Calculated properties

RuPt (space group R-3m), (11-20) surface plane, d_slab = 8.1 Å / MS-PBEl / density of states within about 0.2 eV of the Fermi level: 1.544 states/eV per atom
K3LaBr6 (space group R-3), strontium replacing potassium (Sr_K) (site 1 of 2), site fraction 1/12 / DFT-HSE06 (remark: doubtful) / net spin moment of the cell: 1 μB